First-principles data

According to HSE06, V_O with 2 N substituting for 2 adjacent O, near the amorphous HfO2/amorphous In3GaZn2O8 interface (0.1 Å into the amorphous HfO2 from interface 1) (remark: one site in one model; a lower state of another sort isn't counted; a lower structure may be missing; involves a charge at which two N have bonded as N2 or its anion; the defect moves or rebonds away from this site; not checked against measurements) has a passivation reaction energy (negative if exothermic) exchanging atoms with N2 molecules and O2 molecules (Fermi level at mid-gap of amorphous In3GaZn2O8) of 6.00 eV. At the HSE06 level, an O vacancy with 2 N in place of 2 O beside it near the interface of orthorhombic HfO2(100) on amorphous SiO2 (0.7 Å into the orthorhombic HfO2 from interface 1) (remark: one site in one model; a lower state of another sort isn't counted; involves a charge at which two N have bonded as N2 or its anion; the defect moves or rebonds away from this site; includes a wider rearrangement of the stack; not checked against measurements) shows a passivation reaction energy (negative if exothermic) exchanging atoms with N2 molecules and O2 molecules (Fermi level at mid-gap of orthorhombic HfO2) of 6.56 eV.